{"formula": "ordered CoSn₀.₂₅Si₁.₇₅", "sg": "No. 215", "xc": "LAK", "remark": "doubtful: it includes the strain energy of another functional's geometry", "energy of mixing from CoSi2 and CoSn2 in the Fm-3m structure [meV/atom]": 97.00}